Simulation summary

Janus SnSSe (P3m1, No. 156), neutral interstitial F atom, 27-atom cell, from the pure elements | PBE+D3(BJ) | defect formation energy -1.2 eV
triclinic BiSbP2O10 (P-1, No. 2) | MACE-MPA-0 (machine-learned potential) | energy of formation -1.8 eV/atom
monoclinic tungsten molybdenum telluride (WMoTe4) (Pm, No. 6) | PET-MAD-S 1.6 (machine-learned potential) (remark: doubtful: it includes the strain energy of another functional's geometry) | energy of formation -0.2 eV/atom
rock-salt PbSe (Fm-3m), (001) surface, 18.6 Å film | WC | ionization energy 4.6 eV